First-principles data

At the r2SCAN ΔSCF on r2SCAN+rVV10 geometries level, a C atom (bonded to 2 H, N and C; one of 8 alike) of intact adsorbed Hf(NEt2)4 on clean Ru(0001) (at a coverage of 0.63/nm²) (remark: its lab check passed, but had no case like this) shows a C 1s binding energy (referenced to the Fermi level, calibrated to one measured line) of 285.57 eV.
At the rev-vdW-DF2 level, a cluster of 2 Ti atoms on the clean β-Si₃N₄(0001) surface (most stable isomer identified, with any surface reaction) (remark: the same calculation in r2SCAN+rVV10 missed its lab check; it reacts with the surface, and a lower structure may well be missing; the surface is metastable, as it has a lower form) shows a binding energy per atom relative to isolated adatoms (positive = bound) of -0.59 eV, an E_form per atom (vs. bulk metal) of -1.81 eV and a mean adsorption energy per atom relative to free atoms (positive = exothermic) of 7.19 eV.
At the DFT (r2SCAN) level, an added Hf atom in a-Ni₅₅W₄₅ (relaxation started from the biggest holes in the network, averaged over sites) (remark: this method missed its lab check; a learned potential made the glass; single hops understate the barrier to diffusion) shows a lowest hopping barrier (single jump) of 2.82 eV.
According to RPBE, S substituting for Mo at the coincidence interface of tetragonal MoSi₂(110) with N-terminated WC-type TaN(0001) (solute coverage 1 atom per 0.71 nm², 4:9 coincidence cell, 0.1° rotation, TaN strained 2.8% and 2.5%) (remark: the same calculation in r2SCAN missed its lab check; an idealized interface, with no sites tried inside the TaN; the fracture surfaces are metastable) has a change in Griffith work of interfacial separation per solute atom (Rice-Wang, negative if embrittling), solute on the TaN fracture surface of -3.06 eV.